DFT results

Crystal; Symmetry; Theory; Result
GdVB4; Pbam, no. 55; r2SCAN; bulk modulus 209 GPa
Fe3O2F4; C2, no. 5; r2SCAN+U; "gap slope with pressure -3.2 meV/GPa; computed gap slope with log volume 0.46 eV; computed least direct gap slope with log volume 0.46 eV; log moment slope with log volume 0.12; hydrostatic bulk modulus 142 GPa"
VW; Pm-3m, no. 221; r2SCAN; "reflectance (450 nm) 55 %; reflectance (550 nm) 56 %; reflectance (633 nm) 56 %; reflectance (650 nm) 55 %"
Rb2NaInBi2; Ibam, no. 72; r2SCAN+rVV10; "band centre from the valence band top (filled shells, Bi 6s) -10.10 eV; electrons per atom (filled shells, Bi 6p) 4.1; band centre from the valence band top (filled shells, Bi 6p) -1.28 eV"